Computed values

Sc2V2O7 [C2/m] | r²SCAN | highest spin moment of any atom: 0.834 μB
In2Ga4Te3S3 [Cm] | vdW-DF-cx (remark: doubtful: it includes the strain energy of another functional's geometry) | ΔHf: -0.47 eV per atom
TeAsCl, two-dimensional structure | GGA-PBEsol | lattice constant a: 3.861 Å | height difference Δz between the highest and lowest atoms: 3.125 Å
rock-salt AgCl [Fm-3m, no. 225], Te atom occupying a Cl lattice site, 3.7% Te | r²SCAN (remark: doubtful) | net magnetic moment of the simulation cell (spin only): 1 μB | highest spin moment of any atom: 0.222 μB
BeCd5S3Te3 [Cm, no. 8] | HSE06 | theoretical energy band gap: 1.66 eV
GaZnCuSe3 [Cm, no. 8], (010) slab, 7.9 Å film | HSE06 | surface formation energy: 0.33 J m-2
Ba2Pt8As [Cm], La substituting for Ba, 1 in 6 | HSEsol | density of states within about 0.4 eV of the Fermi energy: 0.368 states/eV per atom
Ti2Gd2O7 pyrochlore, vanadium atom occupying a Ti lattice site, 1 in 8 | M06-SX (remark: doubtful) | theoretical widest DOS gap near the Fermi level EF: 3.672 eV [expt.: undoped Ti2Gd2O7 (cubic pyrochlore, Fd-3m): band gap 3.5 eV]
Ca3PtPd2Ni6 [C2/m] | r²SCAN | lattice constant a: 8.711 Å | length of lattice vector b: 5.030 Å | length of lattice vector c: 8.980 Å
NbRu2Al [Fm-3m], Bi substituting for Nb, 25% Bi | SG4 | density of states within about 0.4 eV of the Fermi energy: 0.142 states/eV per atom
In4As3Sb [P-4m2], neutral Sb vacancy, 32-atom cell | r²SCAN | average nearest-neighbor outward relaxation at the defect site: -0.318 Å | displacement d_max of the most displaced host atom: 0.318 Å
Bi4AuPd [P2_1/c, no. 14], (010) slab, 3.4 Å film | r²SCAN | WF: 4.65 eV
Zn5CdTe6 [R3, no. 146], neutral Te vacancy (site 3 of 4), 24-atom cell | HSE06 | average nearest-neighbor outward relaxation at the defect site: 0.009 Å | displacement d_max of the most displaced host atom: 1.450 Å
Au9MnTaHf [I4/mmm, no. 139] | GGA-PBEsol | ΔHf: 0.01 eV per atom
TiCo, (001) film, about 8 Å thick, with Al for the outermost Co | GGA-PBEsol | density of states within about 0.2 eV of the Fermi energy: 0.952 states/eV per atom
Sn2Pb4S2TeSe3 [Amm2, no. 38] | r²SCAN | ΔHf: -0.51 eV per atom
HfSeTe [Pm, no. 6], two-dimensional structure, 2 layers | rVV10 | WF: 4.98 eV
PdRhLaSbAs [P4/nmm, no. 129], (100) slab, 8.9 Å film | TASK | WF: 3.74 eV
Ge7C [Pmm2, no. 25] | GGA-PBEsol | density of states within about 0.4 eV of the Fermi energy: 0.093 states/eV per atom
Rh3W [P6_3/mmc, no. 194] | r²SCAN-L | density of states within about 0.4 eV of the Fermi energy: 0.724 states/eV per atom
RhIr2Cr [Ama2, no. 40], (010) slab, 9.3 Å film | LDA | density of states within about 0.2 eV of the Fermi energy: 1.270 states/eV per atom | electron spin polarization in an energy window around EF: 33.55 % | highest spin moment of any atom: 1.761 μB
SnAg4Pd, (100)-cut slab, about 9 Å thick (on the ordered crystal's own axes), with Cu for the outermost Ag | GGA-PBEsol | mean distance to the closest neighbouring atom: 2.604 Å | height difference Δz between the highest and lowest atoms: 5.578 Å | dNN between a substituted site and the rest of the film: 2.557 Å
Al3Ga2O8 [C2/m, no. 12] | MACE-MPA-0 (machine-learned potential) | GH: 70.13 GPa | VRH Young's modulus: 183.2 GPa | Hill-averaged Poisson ratio: 0.306 | polycrystalline longitudinal sound velocity: 7.549 km s⁻¹ | shear sound speed (polycrystalline): 3.993 km s⁻¹ | Debye temperature from elastic wave velocities: 614.4 K
In5Ag4 [C2/m, no. 12], Zn atom occupying an In lattice site (10-fold site), 1 in 15 | LDA | density of states within about 0.4 eV of the Fermi energy: 0.303 states/eV per atom
zircon (ZrSiO4), S atom occupying an O lattice site, 1 in 32 | HSE06 | substitutional energy: 5.32 eV
Zn2RbCsP2 [P-3m1, no. 164] | r²SCAN+D3(BJ)-ATM | theoretical energy band gap: 0.82 eV
TiS3 [P2_1/m, no. 11], Re atom occupying a Ti lattice site, 1 in 8 | r²SCAN+D3(BJ) (remark: doubtful) | net magnetic moment of the simulation cell (spin only): 1 μB
Cr2Ag2O7 [C2/m, no. 12], vanadium atom occupying a Cr lattice site, 1 in 6 | r²SCAN+rVV10 (remark: doubtful: the moment doesn't fit the electron count, so bands are partly filled on this k-mesh) | theoretical widest DOS gap near the Fermi level EF: 0.832 eV | theoretical energy gap between occupied and unoccupied states: 0.000 eV
D019 Ir3Mo, Ta atom occupying a Mo lattice site, 1 in 6 | PBEsol+DMFT | largest paramagnetic-state d-shell local moment at long times: 0.067 μB | largest instantaneous d-shell moment m_inst: 1.754 μB
Sc3AgIn2 [P4/mmm], (110) surface, 7.1 Å film | r²SCAN+SOC | WF: 3.88 eV
Fe7W6 [R-3m, no. 166], (10-11) slab, 4.0 Å film | PET-OMat-S (machine-learned potential) | surface formation energy: 3.32 J m-2
AuAgCs2Br5Cl [Fmm2, no. 42] | GGA-PBEsol | ΔHf: -1.07 eV per atom